{"formula": "rutile-type tantalum dioxide", "xc": "r²SCAN", "remark": "has imaginary modes; without LO-TO splitting", "top zone-centre optical mode [cm⁻¹]": 699}
{"formula": "YFe4Al8", "sg": "I4/mmm", "xc": "r²SCAN", "remark": "without LO-TO splitting", "top zone-centre optical mode [cm⁻¹]": 387}